Computed values

When a single gas-phase pair of neutral Mg and Rb atoms (lowest state found, a positive value means Rb is the positive end of the dipole) is calculated with scalar-relativistic r2SCAN, the dipole moment μ at an interatomic distance of 0.2 Å is -0.03 D, the dipole moment μ at an interatomic distance of 0.25 Å is 2.26 D, the dipole moment μ at an interatomic distance of 0.3 Å is 2.66 D, the dipole moment μ at an interatomic distance of 0.35 Å is 3.05 D, the dipole moment μ at an interatomic distance of 0.4 Å is 3.36 D and the dipole moment μ at an interatomic distance of 0.45 Å is 3.41 D.